Q: What does r2SCAN+rVV10 give for W3Te2S4 in P3m1, #156?
A: The ρ is 8.23 g/cm3.